DFT results

## CuAgB<sub>2</sub>S<sub>4</sub> in I-4, biaxial ε<sub>∥</sub> = +2.4%, (100) plane
HSE06+BSE results
n<sub>BSE</sub>(589 nm): 2.885

## YNiP in P63/mmc
TPSS results
cell volume per atom: 16.7 Å3/atom

## IrCu<sub>3</sub> in Pmmm
HSE06 results
cell volume per atom: 12.7 Å3/atom

## germanium diselenide in P3<sub>1</sub>21
B1WC results
calculated bandgap: 2.05 eV
measured: GeSe2 (amorphous, glass): optical gap = 2.24 eV (approximate)

## Zr<sub>2</sub>WMo in P4mm
PBEsol results
cell volume per atom: 18.4 Å3/atom

## InSnSb in F-43m
HSE06 results
remark: doubtful: the cell is unstable against strain in DFT
C<sub>11</sub>: 34.95 GPa
C<sub>12</sub>: 37.47 GPa
C<sub>44</sub>: -11.28 GPa

## Ga<sub>2</sub>GeSe in I-42d
PBEsol+D3(BJ) results
E<sub>form</sub>: -0.23 eV/atom

## B<sub>4</sub>N<sub>3</sub>P in Cm
r2SCAN results
a: 9.090 Å
b lattice parameter: 2.729 Å
cell parameter along the c axis: 4.779 Å
ρ: 3.310 g/cc
⟨d<sub>NN</sub>⟩: 1.623 Å
β angle of the conventional unit cell: 100.3 deg

## Th<sub>4</sub>SiGe<sub>3</sub>Se<sub>4</sub> in C2/m
MACE-MPA-0 (machine-learned potential) results
compression modulus: 91 GPa

## Sr<sub>4</sub>Cd in Pm-3m
PET-OMat-S (machine-learned potential) results
cell volume per atom: 53.2 Å3/atom

## ZrCu<sub>2</sub>In in Pmmm
HISS results
calculated bandgap: 0.00 eV

## Ag<sub>2</sub>La<sub>3</sub>In in P4/mmm
r2SCAN results
calculated bandgap: 0.00 eV

## RhPt<sub>2</sub>Mg<sub>3</sub> in P4/mmm
optB88-vdW results
cell volume per atom: 15.7 Å3/atom

## Sr<sub>2</sub>Al<sub>3</sub>GaS<sub>4</sub>Se<sub>4</sub> in Pm
PET-OMat-S (machine-learned potential) results
shear sound speed (polycrystalline): 2.340 km s⁻¹
θ<sub>D</sub> from the mean sound velocity: 261.0 K

## Y<sub>6</sub>NiPdAg<sub>4</sub> in C2/m
HSE06 results
density of states within about 0.4 eV of the Fermi energy: 0.562 states/eV per atom

## Ti<sub>5</sub>Ge in Cmmm
r2SCAN results
remark: without LO-TO splitting
highest Γ-point phonon frequency: 292 1/cm

## CsPbTlCl<sub>6</sub> in P312, (11-20) in-plane biaxial strain of +2%, no out-of-plane cell relaxation
r2SCAN results
orientationally averaged electronic relative permittivity ε<sub>r</sub>,∞: 2.776
orientationally averaged refractive index in the long-wavelength limit: 1.666

## Hf2RhPt3 in P4mm, on the lattice of Hf2RhAu3
PBEsol results
density of states within about 0.2 eV of the Fermi energy: 1.019 states/eV per atom

## TiTa2Nb3 in P4/mmm, +3% uniaxial strain along [110], other dimensions held
PBEsol results
calculated bandgap: 0.00 eV

## InAl<sub>6</sub>P<sub>6</sub>As in R3m
PBEsol results
calculated bandgap: 1.02 eV

## zirconium monotelluride in P4/nmm
HSE06 results
calculated bandgap: 0.00 eV

## Cu2AlBS4 in I-4
r2SCAN+D3(BJ) results
calculated direct band gap: 2.163 eV

## BeCu<sub>2</sub>GeSe<sub>4</sub> in I-42m
PBEsol results
density of states within about 0.4 eV of the Fermi energy: 0.188 states/eV per atom
arithmetic mean of the Voigt and Reuss shear moduli: 32.35 GPa
polycrystalline Young's modulus (Hill): 84.52 GPa
C<sub>11</sub>: 98.53 GPa
C<sub>12</sub>: 57.00 GPa
C<sub>13</sub>: 59.84 GPa

## Sc<sub>6</sub>YInO<sub>12</sub> in R-3
r2SCAN results
m<sub>h</sub>* (harmonic average over directions): 2.320 m_e

## Ta<sub>3</sub>Ga in Pm-3n
MACE-MPA-0 (machine-learned potential) results
arithmetic mean of the Voigt and Reuss shear moduli: 65.56 GPa
polycrystalline Young's modulus (Hill): 163.9 GPa
C<sub>11</sub>: 229.1 GPa
C<sub>12</sub>: 49.62 GPa
C<sub>44</sub>: 53.03 GPa
polycrystalline Poisson's ratio ν (Hill average): 0.250

## In4AsBi3 in Pmm2
PBEsol results
cell volume per atom: 35.3 Å3/atom

## Cu<sub>6</sub>SnWSe<sub>7</sub>S in R3m
PBEsol results
shear sound speed (polycrystalline): 1.895 km s⁻¹
θ<sub>D</sub> from the mean sound velocity: 227.8 K

## CaZrCu<sub>2</sub> in P4/mmm
HSE06 results
remark: doubtful: it includes the strain energy of another functional's geometry
E<sub>form</sub>: -0.03 eV/atom

## Rb2MnI5Br in I4mm
r2SCAN results
magnetic moment per atom: 0.34 μ_B/atom

## LaO<sub>2</sub> in C2/m
r2SCAN results
ρ: 6.119 g/cc
⟨d<sub>NN</sub>⟩: 2.101 Å
a: 6.804 Å
b lattice parameter: 4.122 Å
cell parameter along the c axis: 6.676 Å
β angle of the conventional unit cell: 97.83 deg

## sodium hexafluorostannate in P-31m
r2SCAN+D3(BJ)-ATM results
orientationally averaged electronic relative permittivity ε<sub>r</sub>,∞: 1.964
orientationally averaged refractive index in the long-wavelength limit: 1.401
double refraction (n<sub>e</sub> − n<sub>o</sub>): 0.002

## Ge<sub>2</sub>SSe<sub>3</sub> in C2
LDA results
cell volume per atom: 24.4 Å3/atom